3-atom Rh cluster on clean Ge(100), p(2×2) asymmetric-dimer reconstruction, lowest-energy motif found, surface reactions not excluded by r2SCAN+rVV10 (remark: an atom lies within the surface; the lowest form lies wholly beneath the top layer; it reacts with the surface, and a lower structure may well be missing) → Hirshfeld-partitioned net spin moment on the supported cluster 0.1 Bohr magnetons, cluster–support adhesion energy, E$_{adh}$ (gas-phase cluster fixed in the adsorbed geometry as reference, positive for binding) 14.61 eV
second saddle point along the aqueous acid-hydrolysis pathway for Ga-Sb bond scission in GaCl$_{2}$(H$_{2}$O)-SbH$_{2}$ by H$_{3}$O⁺ (GaSb cluster model), 3 further explicit waters, etchant at 1 mol/L, hydrolysis; at this point: Ga-Sb breaks by B3LYP-D4/C-PCM (remark: the vibrations don't confirm a saddle) → Ga-Sb bond distance (bond to the leaving group) 3.487 Å, imag. freq. (abs. value) 26 cm-1
the reaction Hf(NH)Br4* → Hf(NH)Br3* + Br* on Hf/N-terminated HfN(100) by rev-vdW-DF2 → hafnium-bromine distance in the activated complex (bond being broken) 4.38 Å, magnitude of the imaginary frequency at the transition state in the rigid-slab approximation 13 cm-1, net Bader charge of the adsorbate at the transition state -1.55 e, ZPE correction to E$_{a}$,fwd 0.00 eV
gaseous YCl3(thf), name: trichloro(tetrahydrofuran)yttrium by ωB97M-V//ωB97X-D3(BJ) → change in cation energy upon geometry optimization from the neutral structure -1.04 eV
Zr (space group P63/mmc), Li migration by the interstitial mechanism by PBEsol on r2SCAN geometries (remark: not checked against measurements) → dissolution energy of Li at the rate-limiting saddle point (reference: bulk lithium) 2.49 eV
monoclinic HfO$_{2}$, barium substitutional on hafnium next to a titanium substitutional on hafnium, charge -1, spin 1/2, about C1 symmetry, nucleus: Ba with 8 O at 2.37 to 3.14 Å, part of the defect, 4.39 Å from the atom with the most spin by HSE06 hybrid DFT (remark: this charge is never the stable one; the isotropic part lacks core polarization) → principal ¹³⁷Ba hyperfine value (smallest in size) 34.3 MHz, principal ¹³⁷Ba hyperfine value (middle in size) 34.8 MHz, principal ¹³⁷Ba hyperfine value (largest in size) 78.4 MHz
a-In–Ga–Zn–O with cation ratio In:Ga:Zn = 5:1:6, O atom (neighbours In at 2.03 Å (which has 5 O), In at 2.08 Å (3 O), In at 2.09 Å (5 O); 2.55 Å from the defect) at an O vacancy (charge 0; the missing O was bonded to 3 In; nearest metals In at 1.5 Å, In at 2.2 Å, In at 2.6 Å, In at 3.5 Å and Zn at 3.5 Å), 1 eV smearing, energy calibration from the experimental ZnO peak position by r2SCAN with a full core hole (remark: not checked against measurements; a learned potential made the glass; includes a lasting rearrangement of the glass) → X-ray absorption cross-section σ at O K-edge peak 1 of 4 0.73 Mb, X-ray absorption cross-section σ at the 2nd of 4 O K-edge peaks 0.59 Mb, O K-edge absorption cross section at the 3rd of 4 peaks 0.60 Mb, O K-edge XAS peak cross-section (peak 4 of 4) 0.50 Mb
amorphous InGaZnO4 of low density (5.24 g/cm³), O atom (bonded to 1 Ga and 2 Zn; 3.13 Å from the defect) at interstitial H (charge -1; as a hydroxyl; nearest metals Zn at 2.5 Å, Zn at 2.6 Å, In at 2.8 Å, Ga at 2.9 Å and Zn at 3.1 Å) by r2SCAN meta-GGA (remark: not checked against measurements; a learned potential made the glass; the structure isn't a minimum in HSE06; metals trap two of the electrons, and in HSE06 such forms are almost never as stable as charge +1; without the cell's charged background, about 0.2 eV higher per unit of positive charge; with the core hole its sign may differ) → initial-state oxygen 1s core-electron binding energy minus its mean value in the film without defects -0.14 eV, initial-state O 1s core-level shift (CLS) from the same atom's binding energy in the pristine structure -0.18 eV